We ran harmonic transition-state theory on rev-vdW-DF2 on the reaction Ru(chd)* → Ru* + chd* on Ru(10-11) (chd: 1,3-cyclohexadiene) (remark: this method missed its lab check on barriers; DFT didn't follow the whole path) and found that its base-10 logarithm of the forward reaction rate constant in s⁻¹ at 200 °C is 0.6, its base-10 logarithm of the forward reaction rate constant in s⁻¹ at 300 °C is 2.7, its base-10 logarithm of the forward reaction rate constant in s⁻¹ at 400 °C is 4.2 and its log10 of the reverse rate constant in s⁻¹ at 300 °C, per site at unit coverages is 1.2.

We ran harmonic transition-state theory on optB88-vdW//rev-vdW-DF2 on the surface reaction CH2CHCHCH2_ads → CH2CHCCH2_ads + H_ads on single-crystal Rh(111) (remark: the same calculation in rev-vdW-DF2 missed its lab check on barriers) and found that its base-10 logarithm of the forward reaction rate constant in s⁻¹ at 200 °C is 8.7, its base-10 logarithm of the forward reaction rate constant in s⁻¹ at 300 °C is 9.5, its base-10 logarithm of the forward reaction rate constant in s⁻¹ at 400 °C is 10.0, its log10 of the reverse rate constant in s⁻¹ at 300 °C, per site at unit coverages is 8.8 and its log₁₀ of the surface reaction probability per collision from the gas phase at 300 °C is 0.0.

We ran harmonic transition-state theory on optB88-vdW//rev-vdW-DF2 on Al(CH3)2(ads) → Al(CH3)(ads) + CH3(ads) on Mo(111) (remark: the same calculation in rev-vdW-DF2 missed its lab check on barriers) and found that its base-10 logarithm of the forward reaction rate constant in s⁻¹ at 200 °C is 8.4, its base-10 logarithm of the forward reaction rate constant in s⁻¹ at 300 °C is 9.1, its base-10 logarithm of the forward reaction rate constant in s⁻¹ at 400 °C is 9.6 and its log10 of the reverse rate constant in s⁻¹ at 300 °C, per site at unit coverages is 8.5.

When the elementary step CNC(CH3)NCHO* + * → CNC(CH3)NCO* + H* on Ir(111) is calculated with harmonic transition-state theory on r²SCAN+rVV10//rev-vdW-DF2 (remark: the same calculation in rev-vdW-DF2 missed its lab check on barriers), the base-10 logarithm of the forward reaction rate constant in s⁻¹ at 200 °C is 5.7, the base-10 logarithm of the forward reaction rate constant in s⁻¹ at 300 °C is 7.0, the base-10 logarithm of the forward reaction rate constant in s⁻¹ at 400 °C is 7.9 and the log10 of the reverse rate constant in s⁻¹ at 300 °C, per site at unit coverages is 3.0.

We ran harmonic transition-state theory on optB88-vdW//rev-vdW-DF2 on the dissociation step *CH2NC → *CH2 + *CN on the (110) facet of CoAl terminated by both Al and Co (remark: the same calculation in rev-vdW-DF2 missed its lab check on barriers; the program warned about an electronic state; the barrier may be far too high, as the path may not begin at the reactant's lowest pose) and found that its base-10 logarithm of the forward reaction rate constant in s⁻¹ at 200 °C is 5.2, its base-10 logarithm of the forward reaction rate constant in s⁻¹ at 300 °C is 6.4, its base-10 logarithm of the forward reaction rate constant in s⁻¹ at 400 °C is 7.3 and its log10 of the reverse rate constant in s⁻¹ at 300 °C, per site at unit coverages is 2.8.

When the reaction Mo(N(CH3)2)3(NH)* → Mo(N(CH3)2)3N* + H* on Mo/N-terminated β-Mo2N(001) is calculated with harmonic transition-state theory on rev-vdW-DF2 (remark: this method missed its lab check on barriers), the base-10 logarithm of the forward reaction rate constant in s⁻¹ at 200 °C is 4.8, the base-10 logarithm of the forward reaction rate constant in s⁻¹ at 300 °C is 6.3, the base-10 logarithm of the forward reaction rate constant in s⁻¹ at 400 °C is 7.4 and the log10 of the reverse rate constant in s⁻¹ at 300 °C, per site at unit coverages is 3.1.